We ran HSE06@PBE on a 2D sheet of YInS$_{2}$Cl$_{2}$ (remark: doubtful) and found that its CBM depth below vacuum is 3.83 eV.

We ran r²SCAN on a sheet of CdSn3O4 (on the lattice of MgSn3O4) (remark: doubtful) and found that its CBM depth below vacuum is 4.13 eV.

When ordered Ge$_{0.25}$Si$_{0.75}$ [Cmcm] ([001] axis strained by +4.5%, remaining dimensions unchanged) is calculated with AM05, the calculated energy band gap is 0.21 eV.

When Ag4In2SnSb [Pmm2] is calculated with GGA-PBEsol, the calculated energy band gap is 0.00 eV.